Computed values

Task: estimate the DFT (PBE) result for V<sub>Fe</sub><sup>×</sup> in B2 CoFe (32-atom supercell) (remark: doubtful).
Answer: DOS near E<sub>F</sub> (about ±0.4 eV) 0.562 states/eV per atom and degree of spin polarisation around E<sub>F</sub> -47.08 %

Q: What does DFT (PBE) give for tantalum niobium nitride (Ta<sub>5</sub>NbN<sub>3</sub>) (space group Cm, #8)?
A: The DOS near E<sub>F</sub> (about ±0.4 eV) is 0.381 states/eV per atom.